First-principles data

We ran SevenNet-l3i5 (machine-learned potential) on a 2D sheet of monoclinic HfSeTe (Pm, no. 6) (layer count 1) (remark: doubtful: it includes the strain energy of another functional's geometry) and found that its ΔE_f is -1.08 eV per atom.
We ran LDA on a (11-20) film of HgZn2S3 (about 8 Å thick (on the ordered crystal's own axes)) and found that its valence band maximum below the vacuum level is 6.18 eV.